Calculated properties

hafnium palladium cobalt silicide Hf2PdCoSi4 (space group #6), at 3 GPa | DFT-PBEsol | density of states N(E) averaged over approximately EF ± 0.2 eV 0.542 states/eV per atom
Ni2La3B2N3 (space group #139), +2.4% biaxial strain in the (001) plane, other dimensions held | DFT-PBEsol | density of states N(E) averaged over approximately EF ± 0.2 eV 0.362 states/eV per atom | energy relative to the unstrained structure 15.81 meV atom⁻¹ | half-trace of the in-plane stress tensor (compression negative) 7.326 GPa